Computed values

According to GGA-PBEsol, tetragonal Cd4SSe2Te (P-4m2) (under 2 GPa pressure) has a lowest optical phonon at the zone centre (negative if imaginary) of 26.57 cm⁻¹. According to PET-MAD-S 1.6 (machine-learned potential), cubic MgTi2O4 (Fd-3m) (uniaxial strain ε = +2% along [001]) has an energy relative to the unstrained cell of 1.637 meV/atom and a uniaxial stress, positive in tension of 2.555 GPa. According to MGGAC, Fr2MnI4Cl2 (I4/mmm) has a magnetic moment of 0.36 μB per atom. According to GGA-PBEsol, orthorhombic Mn2PtB2 (Cmmm) (remark: doubtful: it relaxed to a cell whose proportions differ from the given one's by over 8%) has a magnetic moment of 0.78 μB per atom. According to r²SCAN, SrMgIn2 (Fm-3m) has a volume of 27.6 Å³ per atom. At the r²SCAN level, rhombohedral Na2LaTlI6 (R3) shows a lattice constant a of 8.180 Å, a lattice constant c of 22.48 Å, a density of 4.400 g/cm³, a mean distance to the nearest neighbour of 3.215 Å, a shortest distance from Na to its first shell of neighbours of 3.187 Å and a longest distance from Na to its first shell of neighbours of 3.305 Å. At the r²SCAN level, rhombohedral Mg3CdTeS3 (R3m) (uniaxial strain ε = +1% along [11-20]) shows a lattice constant a of 8.360 Å, a lattice constant c of 10.16 Å, a density of 3.290 g/cm³, a mean distance to the nearest neighbour of 2.525 Å, a shortest distance from Mg to its first shell of neighbours of 2.481 Å and a longest distance from Mg to its first shell of neighbours of 2.720 Å. According to SG4, ilmenite-type zinc metatitanate (+2.4% isotropic strain within the (0001) plane) has a lowest optical phonon at the zone centre (negative if imaginary) of 128.3 cm⁻¹, a mean electronic relative permittivity of 5.968, a long-wavelength refractive index (mean over directions) of 2.443 and a birefringence (extraordinary less ordinary index) of -0.291.